DFT results

the reaction MoBr4* → MoBr3* + Br* on Mo(110) precovered with 5.3 I per nm², 1.12 nm² cell by harmonic transition-state theory on optB88-vdW//rev-vdW-DF2 (remark: the same calculation in rev-vdW-DF2 missed its lab check on clean surfaces' barriers; the barrier may be too high, as the path starts above the reactants' lowest state; the layer rearranges into a higher form than its reference, and a lower one may exist; the barrier may be too low, as DFT didn't follow the whole path) -> base-10 logarithm of the reaction probability per incident gas molecule at 300 °C, if not blocked by the layer 0.0
CH3OH(a) → CH3O(a) + H(a) on the Ir(111) surface with a preadsorbed fluorine density of 13.6 atoms/nm², lateral cell area: 1.03 nm² by harmonic transition-state theory on RPBE//rev-vdW-DF2 (remark: any barrier to entering the layer is left out) -> base-10 logarithm of the reaction probability per incident gas molecule at 300 °C, if not blocked by the layer -10.2
CH3OH* → CH2OH* + H* on Rh(111) precovered with 6.0 CO/nm², lateral cell area: 1.01 nm² by harmonic transition-state theory on optB88-vdW//rev-vdW-DF2 (remark: the same calculation in rev-vdW-DF2 missed its lab check on clean surfaces' barriers; any barrier to entering the layer is left out) -> base-10 logarithm of the reaction probability per incident gas molecule at 300 °C, if not blocked by the layer -0.8
the reaction Si2H6* → SiH3SiH2* + H* on Ru(0001) precovered with 1.9 acac per nm², 1.59 nm² cell, acac: acetylacetonate by harmonic transition-state theory on r2SCAN+rVV10//rev-vdW-DF2 (remark: the same calculation in rev-vdW-DF2 missed its lab check on clean surfaces' barriers) -> base-10 logarithm of the reaction probability per incident gas molecule at 300 °C, if not blocked by the layer 0.0
reaction Cu(dmap)2* → Cu(dmap)* + dmap* on Al-terminated θ-CuAl2(001) precovered with 1.6 dmap per nm², 1.83 nm² cell, dmap: 1-dimethylamino-2-propoxide by harmonic transition-state theory on rev-vdW-DF2 (remark: this method missed its lab check on clean surfaces' barriers; the surface itself rearranges; the layer rearranges into a higher form than its reference, and a lower one may exist; the barrier may be far too high, as the top wasn't joined to the reactant; no saddle, as the path falls straight to the products; may be too fast, as any rise to the separated fragments isn't counted) -> base-10 logarithm of the reaction probability per incident gas molecule at 300 °C, if not blocked by the layer 0.0